Within vdW-DF-C09, Pt6CuSb (#225) is found to have a formation energy per atom of -0.12 eV/atom. Within DFT (PBEsol), HgCd3Se4 (#215) is found to have a formation energy per atom of -0.48 eV/atom. Within r2SCAN+SOC, Ag2Cu5Al (I4/mmm) is found to have a formation energy per atom of 0.02 eV/atom. copper(II) sulfide (CuS) (#186) was studied in DFT (PBEsol), where its lowest optical phonon frequency at Γ (imaginary shown as negative) equals 24.30 cm^-1.